Calculated properties

## tetragonal BaPd₂P₄ [I4/mmm], (1 0 0) surface, 10.2 Å thick
DFT-HSE06 results
remark: doubtful: it includes the strain energy of another functional's geometry
surface energy: 0.49 J/m²

## Y5InAl4 [P4/mmm], (110) surface, 7.6 Å film
DFT-HSE06 results
calculated band gap: 0.00 eV

## Cd2Hg2SeTe3 [Pmm2]
DFT-r2SCAN results
calculated gap between filled and empty levels: 0.156 eV

## GeAl2O4 [Ama2], Si substituting for Al, 1 in 12
DFT-HSE06 results
calculated widest gap near the Fermi level: 3.196 eV
calculated gap between filled and empty levels: 1.667 eV
net spin moment of the cell: 1 μB
largest spin moment on one atom: 0.190 μB

## orthorhombic HfZr₃N₂ [Amm2]
DFT-PBEsol results
volume: 15.6 Å³ per atom

## In5N2As2Sb [R3m], (11-20) surface, 8.0 Å film
DFT-r2SCAN results
mean distance to the nearest neighbour: 2.345 Å
distance between the film's outermost nuclei: 7.846 Å
shortest distance between two atoms: 2.090 Å

## monoclinic BaSrGeS₄ [P2₁/m]
DFT-r2SCAN results
volume: 26.8 Å³ per atom

## YScO4 [Cm], (010) surface, 3.5 Å film
DFT-HSE06 results
mean distance to the nearest neighbour: 1.831 Å
distance between the film's outermost nuclei: 2.074 Å
shortest distance between two atoms: 1.448 Å

## tetragonal MgNiN [P4₂/mmc]
DFT (LDA) results
density of states within about 0.4 eV of the Fermi level: 0.616 states/eV per atom

## tetragonal LaRuPdSi₂ [I4̄m2], (1 0 0) surface, 12.3 Å thick
MGGAC results
work function: 4.07 eV

## monoclinic NbTi₃O₈ [Cm], P_O (site 3 of 8), substituted fraction x = 1/24
DFT-PBEsol results
density of states within about 0.4 eV of the Fermi level: 0.399 states/eV per atom

## LiCrSe2 [R-3m], (11-20) surface, 11.0 Å film
HISS results
calculated band gap: 0.98 eV

## monoclinic W₂S₃Te [Cm], atomically thin sheet, 2-layer
r2SCAN+D3(BJ) results
cleavage energy: 0.52 J/m²

## orthorhombic In₃GaAlSb₅ [Imm2], (1 0 0) surface, 9.0 Å thick
vdW-DF3-opt1 results
electron affinity: 4.22 eV

## cubic BaSrPdAg [F4̄3m], Ni_Ag, substituted fraction x = 1/8
DFT-PBEsol results
substitution energy: 0.87 eV

## K4AgAu3C8 [Fmmm]
DFT-HSE06 results
density: 3.784 g/cm³
mean distance to the nearest neighbour: 1.932 Å
lattice constant a: 10.32 Å
lattice constant b: 10.42 Å
lattice constant c: 15.52 Å
mean distance from Ag to its 2 nearest neighbours: 2.008 Å

## monoclinic PdNi₂AuIn₆ [Pm]
DFT-PBEsol results
energy of formation: -0.25 eV per atom

## monoclinic Pt₃Sn₄ [C2/m], (0 0 1) surface, 5.4 Å thick
DFT-HSE06 results
remark: doubtful
density of states within about 0.2 eV of the Fermi level: 0.505 states/eV per atom

## Li2CdGe [Fm-3m]
LAK results
density of states within about 0.4 eV of the Fermi level: 0.243 states/eV per atom

## monoclinic Sc₂SeSTe [Cm]
rVV10 results
remark: doubtful: the gap is so narrow that the bands may be inverted
hole mass (harmonic mean over directions): 0.449 m_e

## orthorhombic Pb₂SnSSe₂ [Imm2], (1 0 0) surface, 6.3 Å thick
DFT-HSE06 results
electron affinity: 4.10 eV

## TiPd7 [C2/m], Ni substituting for Pd (next to 12 Pd), 1 in 28
DFT-PBEsol results
remark: doubtful: it relaxed to a cell whose proportions differ from the given one's by over 8%
density of states within about 0.4 eV of the Fermi level: 0.927 states/eV per atom
spin polarisation near the Fermi level: -5.42 %
net spin moment of the cell: 0.812 μB
largest spin moment on one atom: 0.454 μB

## monoclinic MgAg₅Ga₆ [C2/m], (0 1 0) surface, 8.8 Å thick
DFT (LDA) results
remark: doubtful
density of states within about 0.2 eV of the Fermi level: 0.355 states/eV per atom

## trigonal Cd₄SSe₃ [P3m1], V_S⁰ (site 2 of 2), 48-atom supercell, referenced to the pure elements
DFT-HSE06 results
defect formation energy: 3.16 eV

## tetragonal ScRu₂Ga₂ [P4/mbm], V_Sc⁰, supercell of 30 atoms
EV93 results
density of states within about 0.4 eV of the Fermi level: 0.469 states/eV per atom

## hexagonal Hf₄ZnInC₂ [P6̄m2], Ge_In, substituted fraction x = 1/4
DFT-PBEsol results
density of states within about 0.4 eV of the Fermi level: 0.470 states/eV per atom

## monoclinic Fr₂Ag₄Cu₂Te₃S [Cm]
DFT-HSE06 results
remark: doubtful: it relaxed to a cell whose proportions differ from the given one's by over 8%
calculated band gap: 2.81 eV

## hexagonal Mg₄IrPtIn₂ [P6̄m2], (112̄0) surface, 11.5 Å thick
DFT-r2SCAN results
work function: 4.25 eV

## orthorhombic Pd₃Ag₅ [Cmmm], V_Pd⁰ (next to 10 Ag and 2 Pd), supercell of 32 atoms
DFT-r2SCAN results
mean outward shift of the defect site's first shell of neighbours: -0.023 Å
largest shift of a host atom: 0.051 Å

## orthorhombic ZrFe₄SiGe [Cmmm]
rMS-RPBEl results
remark: doubtful: it includes the strain energy of another functional's geometry
energy of mixing from ZrFe4Si2 and ZrFe4Ge2 in the P42/mnm structure: 0.505 meV/atom

## InAlN2 [Pna21], (100) surface, 8.6 Å film
optB88-vdW results
remark: doubtful: it includes the strain energy of another functional's geometry
surface energy: 1.91 J/m²

## hexagonal Zr₂Fe₃Ge [P6₃/mmc], Zr_Fe⁰, supercell of 36 atoms
DFT-HSE06 results
density of states within about 0.4 eV of the Fermi level: 0.480 states/eV per atom
spin polarisation near the Fermi level: -20.66 %
net spin moment of the cell: 28.56 μB
largest spin moment on one atom: 2.877 μB